Simulation summary

Compound & Symmetry & Case & Functional & Remark & Result \\
\hline
Al₂IrHf(010) surface & Cmcm, #63 & film 4.8 angstroms in thickness & PBEsol & - & work function 4.31 eV \\
ordered In₀.₂₅Al₀.₇₅P₀.₅As₀.₅ & Amm2, #38 & neutral Vac_As defect (next to 2 Al and 2 In), supercell of 32 atoms & rVV10 & doubtful: the moment doesn't fit the electron count, so bands are partly filled on this k-mesh & cell spin magnetic moment 0.701 μ_B; maximum atom-resolved spin moment 0.047 μ_B \\
Rh₂LaSrN₂ & P4̄m2, #115 & P_N defect, 1 in every 8 substituted & HSE06 & - & substitution energy 0.68 eV \\
LuYS₃(110) surface & Cmcm, #63 & film 7.1 angstroms in thickness & r2SCAN+rVV10 & - & VBM depth below vacuum 5.67 eV \\
TiSe & P-6m2 & (11-20) surface, 11.8 Å film & r2SCAN & - & surface energy per unit area 1.27 J/m^2 \\
tetratantalum hafnium pentacarbide & I4/m, #87 & B_C defect (next to 2 Hf and 4 Ta), 1 in every 15 substituted & PBEsol & - & substitution energy 0.36 eV \\
AlTi₂C MAX phase & - & Ru_Ti defect, 1 in every 16 substituted & PBEsol+DMFT & - & largest paramagnetic-state d-shell local moment at long times 0.123 μ_B; max. instantaneous d moment 1.558 μ_B \\
Al₃Rh₂Hf₃ & P6̄2m, #189 & In_Al defect, 1 in every 9 substituted & PBEsol & - & substitution energy 0.18 eV \\